SevenNet-l3i5 (machine-learned potential) predicts that orthorhombic CsAuIBr2 (Fmmm, #69) (remark: doubtful) has a largest normal-mode wavenumber at the simulation cell's Brillouin-zone center of 213.8 cm⁻¹ and an alloy formation enthalpy from the I4/mmm parent compounds CsAuBr3 and CsAuI3 of -4.921 meV atom⁻¹.
DFT-PBE gives a two-dimensional crystal of ordered InBr0.75Cl0.25 (remark: doubtful: the cell and its end members may not have kept one structure) a mixing energy relative to isostructural InCl and InBr sheets of 4.400 meV atom⁻¹.
DFT-PBEsol predicts that the orthorhombic NbPSe(001) surface (Immm, #71) (6.2 Å film) has a DOS within ~0.2 eV of EF of 0.527 states/eV per atom.
DFT (LDA) predicts that the delta-WN(11-20) surface (P-6m2, #187) (11.4 Å film) has a work function Φ of 4.75 eV. Experimentally, WN (phase not stated) has a work function of 5 eV (capacitor top electrode material).
DFT (LDA) gives orthorhombic AgAl3 (Cmmm, #65) a DOS within ~0.4 eV of EF of 0.357 states/eV per atom.
DFT-r2SCAN gives LaMg2In9 (P-3m1) a computed VBM–CBM gap of 0.00 eV.
DFT-PBE predicts that the (100) surface of InAlN2 (Pna21) (5.8 Å film) has an electron affinity (EA) of 4.12 eV.
DFT-PBE predicts that the rutile VO2(100) surface (P42/mnm, #136) (11.3 Å film) has a work function Φ of 5.46 eV. As measured, VO2 (P21/c) has a work function of 4.81 eV.
mBJ predicts that a neutral N vacancy defect (next to 1 In and 3 Y) in trigonal Y3Al2InN6 (P31m, #157) (36-atom cell) has a net magnetic moment of the simulation cell (spin only) of 1 μ_B and a largest atomic spin magnetic moment of 0.093 μ_B.
DFT-PBEsol predicts that the monoclinic HfZr2Ti3N6(100) surface (C2/m, #12) (14.0 Å film) has a work function Φ of 2.81 eV.
DFT-PBE gives the trigonal FeCo2(0001) surface (P-3m1, #164) (12.3 Å film) a magnetic moment of 2.00 μ_B/atom.
WC gives a sheet of α-SnO (P4/nmm) (1 layer) an electron affinity (EA) of 2.33 eV. As measured, SnO (P4/nmm) has an electron affinity of 3.8 eV (printed film about 4 nm thick, UPS).
DFT-PBEsol predicts that monoclinic FeAs4 (C2/c, #15) has a Voigt–Reuss–Hill shear modulus of 76.20 GPa, an aggregate Young's modulus Y (VRH) of 186.5 GPa, a Poisson's ratio (Voigt–Reuss–Hill average) of 0.224, an isotropic aggregate VP of 5.691 km s⁻¹ and an aggregate shear-wave velocity VS of 3.396 km s⁻¹.
SevenNet-0 (machine-learned potential) predicts that Si incorporated on the B sublattice in hexagonal BaInBO3F2 (P-62c, #190) (1 in 6) has an energy of substitution of -0.36 eV.
DFT-r2SCAN gives a two-dimensional crystal of ordered Sn0.75Ge0.25S0.5Se1.5 (remark: doubtful) an E_vac − E_VBM of 6.19 eV.
TPSS gives orthorhombic YAl3N4 (Cmmm, #65) (remark: doubtful: it includes the strain energy of another functional's geometry) an E_f of -1.23 eV/atom.